Simulation summary

Within SevenNet-0 (machine-learned potential), Ta8C5 (space group R-3m) is found to have an elastic constant C44 of 95.33 GPa. CdZn5S4Se2 (space group P3m1) was studied in MACE-MPA-0+D3(BJ) (machine-learned potential), where its volume equals 21 Å³/atom. Within PET-OMat-S (machine-learned potential), HfZrN (space group Cmmm) (uniaxial strain ε = -2% along [010]) is found to have an energy relative to the unstrained cell of 4.840 meV/atom and a uniaxial stress, positive in tension of -4.980 GPa. Within PBE, ordered Zr0.25Ti0.75O2 (space group Cm) ((100) in-plane biaxial strain of +2.4%, no out-of-plane cell relaxation) is found to have a mean distance to the nearest neighbour of 1.901 Å, a shortest distance from O to its first shell of neighbours of 1.784 Å and a longest distance from O to its first shell of neighbours of 2.303 Å.